Calculated properties

When K3Sc2MoO6 in C2/m is calculated with r2SCAN+U, the conduction-band effective mass is 1.40 m₀.
We ran r2SCAN+rVV10 on CsGeSb in P3m1 and found that its conduction-band effective mass is 0.34 m₀.